First-principles data

| compound | space group | case | method | result |
|---|---|---|---|---|
| NbO₄Ta | Cmmm | - | r2SCAN+rVV10 | density of states within about 0.2 eV of the Fermi level 0.476 states/eV per atom |
| CGe₂Sn₃ | P3m1 | (0001) in-plane biaxial strain of -1.2% | rev-vdW-DF2 | density of states within about 0.2 eV of the Fermi level 0.290 states/eV per atom; energy relative to the unstrained cell 3.212 meV/atom; mean in-plane stress, positive in tension -1.638 GPa |